Q: What does r2SCAN+rVV10//rev-vdW-DF2 give for the CH2CHCCH* + O* → CHCHCCH* + OH* step on the (211) surface of Rh (remark: not checked against measurements; the slab's lower magnetic state isn't used)?
A: The ΔrE for separately adsorbed species is -0.27 eV.

Task: estimate the r2SCAN+rVV10 result for GeH4 on β-Si3N4(0001) with surface coverages of 6.0 NH2/nm² and 6.0 NH/nm² (coverage 0.67 per nm², intact).
Answer: shortest nonbonded distance from Ge of the adsorbed species to N of the substrate surface 3.40 Å and largest change in germanium-hydrogen bond length on adsorption 0.009 Å

Task: estimate the r2SCAN+rVV10 result for the reaction Ru(PhEt)(Et-chd) → Ru(PhEt)* + Et-chd (Ru(PhEt)(Et-chd) = (1-ethyl-1,4-cyclohexadiene)(ethylbenzene)ruthenium) at a full inhibitor layer of butylphosphonic acid (bound by BuPO3H2 + OH* → PC4H10O3* + H2O; 3.4 per nm²) on a-SiO2 (4.1 OH/nm²) (1.45 nm² cell) (remark: not checked against measurements; a spectator ligand has slipped on or left its metal; one patch of a glass that a learned potential made; the slab has a lower form).
Answer: overall energy change of reaction from isolated reactants to isolated products 3.47 eV

Task: estimate the r2SCAN+rVV10 result for a neutral P atom on Ge's site in Cl-covered Ge(001)-2×1 (1.28 nm² cell).
Answer: average P–host bond length for P in the sixth atomic layer 2.42 Å, mean length of the P atom's bonds to the host (in the ninth atomic layer) 2.42 Å and mean length of the P atom's bonds to the host (in the top atomic layer, without that site's Cl) 2.39 Å